First-principles data

| Crystal | Space group | Theory | Shear modulus (Hill average) [GPa] | Young's modulus (Hill average) [GPa] | Elastic constant C11 [GPa] | Elastic constant C12 [GPa] | Elastic constant C13 [GPa] |
|---|---|---|---|---|---|---|---|
| Rb2PdBr4Cl2 | I4/mmm | DFT-PBEsol | 7.25 | 18.61 | 26.55 | 7.64 | 9.71 |